Calculated properties

HSE06 hybrid DFT gives the ($\mathrm{F_{O}}$–$\mathrm{Y_{Zr}}$) defect complex in monoclinic ZrO$_2$ (charge -1, spin 1/2, on the O site with 3 Zr at a mean 2.09 Å, about C1 symmetry, nucleus: F with 2 Zr at 2.18 to 2.24 Å, 1 Y at 2.24 Å and 1 O at 2.51 Å, part of the defect, 2.18 Å from the atom with the most spin) (remark: in a test radical the isotropic part was over 25% off the all-electron value) an isotropic part of the fluorine-19 hyperfine coupling of 6.85 MHz and an anisotropic ¹⁹F hyperfine constant b (A∥ = a + 2b) of 7.22 MHz.

r²SCAN on HSE06 geometries predicts that the ($\mathrm{Ge_{Ga}}$–$\mathrm{F_{i}}$) defect complex in wurtzite GaN in No. 186 (charge +1, spin 1/2, about C1 symmetry, nucleus: F with 1 Ga at 1.87 Å, part of the defect, 2.15 Å from the atom with the most spin) (remark: this charge is never the stable one; in a test radical the isotropic part was over 25% off the all-electron value) has an isotropic part of the fluorine-19 hyperfine coupling of 331 MHz and an anisotropic ¹⁹F hyperfine constant b (A∥ = a + 2b) of 138 MHz.

r²SCAN on HSE06 geometries gives the ($\mathrm{Al_{Ti}}$–$\mathrm{F_{O}}$) defect complex in tetragonal SrTiO$_3$ (charge +1, spin 1/2, on the O site with 4 Sr and 2 Ti at a mean 2.49 Å, about C1 symmetry, nucleus: F with 1 Al at 2.00 Å, 1 Ti at 2.20 Å and 2 Sr at 2.64 to 2.72 Å, part of the defect, 2.64 Å from the atom with the most spin) (remark: some of the distortion may be the host's own; in a test radical the isotropic part was over 25% off the all-electron value) an isotropic part of the fluorine-19 hyperfine coupling of -17.6 MHz and an anisotropic ¹⁹F hyperfine constant b (A∥ = a + 2b) of 0.67 MHz.

r²SCAN on HSE06 geometries gives F on O's site next to La on Zr's site in ZrSiO4 in I41/amd (charge -1, spin 1/2, about Cs symmetry, nucleus: F with 1 Si at 1.65 Å, 1 Zr at 2.38 Å and 1 La at 2.54 Å, part of the defect, 2.38 Å from the atom with the most spin) (remark: this charge is never the stable one; in a test radical the isotropic part was over 25% off the all-electron value) an isotropic part of the fluorine-19 hyperfine coupling of 12.2 MHz and an anisotropic ¹⁹F hyperfine constant b (A∥ = a + 2b) of 11.5 MHz.

DD-PBE0 on HSE06 geometries predicts that the ($\mathrm{F_{O}}$–$\mathrm{Hf_{Y}}$) defect complex in bixbyite Y$_2$O$_3$ (charge -1, spin 1/2, on the Y site with 6 O at a mean 2.28 Å, about C1 symmetry, nucleus: F with 3 Y at 2.26 to 2.38 Å, part of the defect, 2.32 Å from the atom with the most spin) has an isotropic part of the fluorine-19 hyperfine coupling of 9.61 MHz, an anisotropic ¹⁹F hyperfine constant b (A∥ = a + 2b) of 1.98 MHz and a spin-up minus spin-down electron count in the atom's Voronoi cell of 0.004 electrons.

HSE06 hybrid DFT predicts that the ($\mathrm{F_{O}}$–$\mathrm{F_{O}}$) defect complex in α-quartz GeO$_2$ in No. 152 (charge -1, spin 1/2, about C1 symmetry, nucleus: F with 1 Ge at 1.83 Å, part of the defect, 1.83 Å from the atom with the most spin) (remark: this charge is never the stable one; in a test radical the isotropic part was over 25% off the all-electron value) has an isotropic part of the fluorine-19 hyperfine coupling of -47.7 MHz and an anisotropic ¹⁹F hyperfine constant b (A∥ = a + 2b) of 24.1 MHz.

HSE06 hybrid DFT predicts that the ($\mathrm{C_{O}}$–$\mathrm{F_{O}}$) defect complex in sapphire (Al$_2$O$_3$) (charge +1, spin 1, about C1 symmetry, nucleus: F with 2 Al at 1.87 to 1.97 Å, part of the defect, 2.74 Å from the atom with the most spin) (remark: the ground state is unsure; in a test radical the isotropic part was over 25% off the all-electron value) has an isotropic part of the fluorine-19 hyperfine coupling of 1.74 MHz and an anisotropic ¹⁹F hyperfine constant b (A∥ = a + 2b) of 5.36 MHz.

r²SCAN on HSE06 geometries predicts that the ($\mathrm{F_{O}}$–$\mathrm{Ta_{Hf}}$) defect complex in ordered Hf$_{0.5}$Zr$_{0.5}$O$_2$ in No. 7 (polar orthorhombic phase, Hf and Zr in alternate (001) planes, charge -1, spin 1/2, on the O site with 2 Hf and 2 Zr at a mean 2.19 Å, about C1 symmetry, nucleus: F with 2 Zr at 2.16 to 2.33 Å, 1 Hf at 2.21 Å and 1 O at 2.47 Å, part of the defect, 3.08 Å from the atom with the most spin) (remark: this charge is never the stable one; in a test radical the isotropic part was over 25% off the all-electron value) has an isotropic part of the fluorine-19 hyperfine coupling of 16.9 MHz and an anisotropic ¹⁹F hyperfine constant b (A∥ = a + 2b) of 3.69 MHz.

DD-PBE0 on HSE06 geometries gives the ($\mathrm{F_{O}}$–$\mathrm{Sc_{Hf}}$) defect complex in polar orthorhombic HfO$_2$ in No. 29 (charge -1, spin 1/2, on the O site with 3 Hf at a mean 2.10 Å, about C1 symmetry, nucleus: F with 1 Sc at 2.14 Å and 2 Hf at 2.18 to 2.32 Å, part of the defect, 2.32 Å from the atom with the most spin) (remark: this charge is never the stable one; the electron may be partly the host's own) an isotropic part of the fluorine-19 hyperfine coupling of 268 MHz, an anisotropic ¹⁹F hyperfine constant b (A∥ = a + 2b) of 33.2 MHz and a spin-up minus spin-down electron count in the atom's Voronoi cell of 0.076 electrons.

HSE06 hybrid DFT predicts that the ($\mathrm{F_{O}}$–$\mathrm{Zr_{La}}$) defect complex in A-La$_2$O$_3$ (charge -1, spin 1/2, on the O site with 6 La at a mean 2.73 Å, about C1 symmetry, nucleus: F with 5 La at 2.61 to 2.93 Å and 2 O at 2.94 to 2.98 Å, part of the defect, 2.77 Å from the atom with the most spin) (remark: the cell is far too small for this state; in a test radical the isotropic part was over 25% off the all-electron value) has an isotropic part of the fluorine-19 hyperfine coupling of 3.54 MHz and an anisotropic ¹⁹F hyperfine constant b (A∥ = a + 2b) of 0.66 MHz.

r²SCAN on HSE06 geometries gives the ($\mathrm{Al_{Si}}$–$\mathrm{F_{O}}$) defect complex in zircon-type HfSiO$_4$ (charge +1, spin 1/2, about C1 symmetry, nucleus: F with 1 Al at 1.73 Å and 2 Hf at 2.19 to 2.48 Å, part of the defect, 2.78 Å from the atom with the most spin) (remark: in a test radical the isotropic part was over 25% off the all-electron value) an isotropic part of the fluorine-19 hyperfine coupling of -3.88 MHz and an anisotropic ¹⁹F hyperfine constant b (A∥ = a + 2b) of 6.93 MHz.

r²SCAN on HSE06 geometries gives S on C's site next to interstitial F in 4H-SiC in P63mc (4H polytype, charge 0, spin 1/2, on the hexagonal site of C, about Cs symmetry, nucleus: F with 3 Si at 1.88 to 1.95 Å, part of the defect, 4.38 Å from the atom with the most spin) (remark: probably depends on the cell's size; in a test radical the isotropic part was over 25% off the all-electron value) an isotropic part of the fluorine-19 hyperfine coupling of 4.70 MHz and an anisotropic ¹⁹F hyperfine constant b (A∥ = a + 2b) of 2.94 MHz.